Calculated properties

At the r2SCAN+rVV10 level, kagome metal KV$_3$Sb$_5$ shows a quadrupole coupling size (V) of 7.83 MHz and a highest NQR line (V) of 1.62 MHz.